Calculated properties

When YZrCo$_2$ [P4/mmm] is calculated with MS0, the density of electronic states g(E) within roughly 0.2 eV on either side of the Fermi level is 0.473 states/eV per atom, the mean magnitude of the group velocity on the Fermi surface is 5.565 10⁵ m/s, the spin polarization near the Fermi level is 36.55 % and the largest local magnetic moment (spin contribution) is 1.315 μ_B.